First-principles data

## the gas-phase dissociation PFCl⁺ → PCl⁺ + F
ωB97M-V//ωB97X-D3(BJ) results
remark: not checked against measurements
energy of dissociation at 0 K: 5.37 eV

## near-interfacial V_O in an amorphous Al2O3/SiO2 bilayer, both layers amorphous, depth in a-Al2O3 = 2.1 Å, relative to interface 1
r2SCAN results
remark: one site in one model; an unsure charge correction; a lower structure may be missing; the same calculation in HSE06 missed its lab check
(+2/0) charge transition level above the VBM of amorphous Al2O3: 2.96 eV

## w-Al0.75Sc0.25N:Gd with Gd at 4.17% of cation sites, unstressed, one Al34Sc12Gd2N48 SQS, uniform polarity inversion across the flat-layer hexagonal state
r2SCAN results
remark: not checked against measurements
transition-state energy for polarization switching, relative to the initial polar state: 152.5 meV per formula unit
energy of the switched state relative to the initial state, with the dopant sites unchanged: 8.4 meV per formula unit

## amorphous HfO2 with 6.7 F per nm², reaction Hf(NMe2)2* + 2 F* → Hf vacancy + HfF2(NMe2)2(g) at a top Hf atom (originally bonded to 5 F and 1 O), 1.19 nm² cell
RPBE//r2SCAN+rVV10 results
remark: not checked against measurements; one patch of a glass that a learned potential made; the surface is metastable, as it has a lower form
desorption energy (E_des) of the etch product: 1.40 eV

## the aqueous cleavage of the Si-C bond of SiF3-CH3 (a cluster model of a low-k organosilicate) by OH⁻, 4 further explicit waters, etchant at 1 mol/L, an alternative to the lowest path found, associative path
ωB97M-V/C-PCM//B3LYP-D4 results
remark: this method missed its lab check
overall free-energy barrier ΔG‡ (25 °C, largest climb from the reactants or any earlier minimum): 133.2 kJ mol⁻¹

## amorphous SiO2 surface model (OH coverage = 4.1 nm⁻²), band of the C-C stretch of CH bonded to two C and Hf (the higher in wavenumber of 2 such; 2 modes per cell) at the reacting site before the step O-H* + O-Hf(C5H5)(NMe2)2* → (O)2Hf(C5H5)(NMe2)* + HNMe2 (earlier: HfCp(NMe2)3 binds at O-H and loses NMe2 as HNMe2), 1.5 nm² per periodic cell
PBEsol results
remark: not checked against measurements; one small patch, and a learned potential made the glass; rough, from few k-points
in-plane infrared intensity I_x + I_y per cell: 0.2 km/mol

## the reaction NbCp(CO)4* → Nb(cyclo[CCHCHCHCH])(CO)4* + H* on Si-terminated NbSi2(10-12) precovered with 15.6 Nb per nm², 2.05 nm² cell
r2SCAN+rVV10//rev-vdW-DF2 results
remark: the same calculation in rev-vdW-DF2 missed its lab check on clean surfaces' barriers; the surface itself rearranges; it may split as it lands; the barrier may be too high, as the path starts above the reactants' lowest state
activation barrier relative to the adsorbed reactant: 2.35 eV

## Σ3 (111)[1-10] symmetric tilt grain boundary in rock-salt HfN
r2SCAN results
distance from the center of the largest interstitial hole to the nearest nucleus: 1.97 Å

## Ir self-diffusion along the coincidence interface of Ir(111) with Al-terminated α-Al2O3(0001), matched at 3:1 surface cells, rotated by 30°, Al2O3 strained by -1.1% and -1.1%
r2SCAN results
remark: this method missed its lab check; an idealized interface; the cell's two interfaces act on each other across the thin layer
diffusion activation energy along [-101], including any defect formation: 3.29 eV
diffusion activation energy along [1-21], including any defect formation: 3.29 eV
activation energy difference relative to bulk diffusion, along the easiest direction: -1.03 eV

## gas-phase dissociative attachment (e + Zr(NCO)4 → NCO⁻ + Zr(NCO)3)
PBE0-D3(BJ)//ωB97X-D3(BJ) results
remark: not checked against measurements
E_th (thermochemical, 0 K): 1.70 eV

## Al7BN8 in Cm, C on N's site, an ordered alloy, on the 2a site with 1 B + 3 Al neighbours at a mean 1.83 Å
r2SCAN results
closest carbon–nitrogen distance, charge state +3: 1.36 Å
carbon displacement from the lattice site in the +3 charge state: 1.52 Å
closest carbon–nitrogen distance, charge state +2: 1.52 Å
carbon displacement from the lattice site in the +2 charge state: 0.39 Å
closest carbon–boron distance, charge state -1: 1.54 Å
carbon displacement from the lattice site in the -1 charge state: 0.06 Å

## gas-phase ion-pair formation e⁻ + Si(OH)2(OMe)2 → Si(OH)(OMe)2⁺ + OH⁻ + e⁻
PBE0-D3(BJ)//ωB97X-D3(BJ) results
remark: not checked against measurements
E_th (thermochemical, 0 K): 10.42 eV

## gas-phase reaction SiH2Cl2 + (CH3)3CNH2 → SiH2ClNHC(CH3)3 + HCl
r2SCAN-D4//ωB97X-D3(BJ) results
remark: the same calculation in ωB97M-V missed its lab check on activation energies; the saddle lies below the separated products
activation enthalpy at 298 K relative to the separated reactants on the singlet surface: 3.4 kJ mol⁻¹

## reaction of adsorbed MoO(NH2)Cl4 to form adsorbed MoO(HCl)(NH)Cl3 at the molybdenum/nitrogen-terminated (001) face of beta-phase Mo2N
rev-vdW-DF2 results
remark: this method missed its lab check
activation barrier relative to the adsorbed reactant: 1.77 eV

## gas-phase dissociative electron attachment e⁻ + AsH2(NEtMe) → AsH2 + NEtMe⁻
r2SCAN-D4//ωB97X-D3(BJ) results
remark: not checked against measurements
E_th (thermochemical, 0 K): 1.48 eV

## hydroxylated hexagonal La2O3(0001), with 10.0 OH per nm², reaction O-H* + Hf(NEtMe)4 → O-Hf(NEtMe)3* + HNEtMe (first ligand exchange), 1.20 nm² cell
r2SCAN+rVV10 results
remark: crowded by its periodic images
difference in zero-point energy between the transition state and the adsorbed state: -0.10 eV
zero-point energy correction to the transition-state energy relative to the separated reactants: -0.07 eV

## cubic aluminum in Fm-3m, P_i
r2SCAN + defect scattering theory results
remark: a host atom left its site as it relaxed
residual resistivity increase per at.% of defects, dilute limit: 4.34 μΩ cm per at.%

## bixbyite indium oxide in Ia-3, N_i, charge 0, spin 1/2, about C1 symmetry, nucleus: In with 5 O at 2.11 to 2.21 Å and 1 N at 2.40 Å, 2.4 Å from the atom with the most spin
HSE06 results
remark: the sign means little, as η is near 1
¹¹⁵In nuclear quadrupole coupling constant: 99.0 MHz
quadrupolar asymmetry parameter η_Q: 0.93

## clean RuAl(110) slab, surface Ru atom (bonded to H, 6 Al and 4 Ru; level with the adsorbate-free surface's top heavy atom; one of 2 alike) beside intact adsorbed Zr(NMe2)4, areal coverage of 1.00 per square nanometer
r2SCAN+rVV10 results
internuclear distance of the ruthenium-hydrogen bond: 2.05 Å
smallest bonded Ru–Al distance: 2.53 Å
d_max(Ru–Al): 2.64 Å
shortest Ru–Ru bond length: 2.97 Å
d_max(Ru–Ru): 3.02 Å

## a free-standing (100) film of 8 cation layers cut from tetragonal (P42/nmc) ZrO2, indexed on a 3.6 × 3.6 × 5.2 Å cell, with 3 × (O added as a peroxide) on each face per 37 Å² cell
LDA on r2SCAN+rVV10 geometries results
remark: not checked against measurements; it may have no barrier to the lower form; only metastable
surface energy γ (mean of both faces, relative to the crystal and free O2 at 0 K): 1.78 J/m2
energy measured from the monoclinic (P21/c) bulk and a reservoir of free O2 at 0 K: 573.3 meV per cation
absolute difference in E_vac between the top and bottom surfaces: 0.00 eV

## hexagonal titanium diboride in P6/mmm, Ru_i
r2SCAN results
q_Bader(Ru): -0.53 e
Ru magnetic moment: 0.0 μB
V_rel: 23.7 Å³
minimum Ru-Ti distance: 1.97 Å
minimum Ru-B distance: 2.02 Å

## the Σ17 (410)[001] symmetric tilt grain boundary in fcc Au
PBEsol + SOC + Landauer transport results
remark: the same calculation in r2SCAN missed its lab check
ASR (area-specific resistance): 0.241 fΩ m²
average reflection probability R: 17.5 %
Landauer G/A: 0.7279 ×10¹⁵ S/m²

## (2×1)-reconstructed Si0.5Ge0.5(100) surface with each dimer atom capped by a single H, band of the Si-H stretch of SiH bonded to three Ge (one mode per cell) at the reacting site before the step Si-H* + SiMe3(NMe2) → Si-SiMe3* + HNMe2, 1.2 nm² per periodic cell
PBEsol results
remark: one random arrangement of the alloy
mean internuclear distance r of the bonds taking part in the stretch: 1.506 Å

## amorphous indium gallium oxide (In:Ga = 1:2) with self-trapped holes forming a peroxide defect of charge +2, charge +2, as a peroxide ion, with O bonded to Ga at 2.06 Å, In at 2.36 Å, In at 2.46 Å, and O bonded to In at 2.26 Å, In at 2.32 Å
r2SCAN results
remark: a learned potential made the glass
distance between the two bonded oxygen atoms: 1.498 Å
highest harmonic vibrational frequency of the defect atoms (host fixed): 846 cm^-1
average Bader effective charge of the O in question: -0.72 e